DFT results

Compound, Space group, Theory, Result
trigonal BaSrAg₂P₂, No. 164, r2SCAN+rVV10 shifted to the HSE06 gap, refractive index at long wavelengths 3.22; electronic permittivity 10.4; refractive index at 589 nm 4.13; birefringence at long wavelengths 0.463; birefringence at 589 nm 0.380; onset of direct absorption at 1 per μm 1.12 eV
orthorhombic NaAgSnBr₄, No. 74, r2SCAN+rVV10 shifted to the HSE06 gap, refractive index at long wavelengths 2.07; electronic permittivity 4.29; refractive index at 589 nm 2.18; birefringence at long wavelengths 0.025; birefringence at 589 nm 0.021; Abbe number 13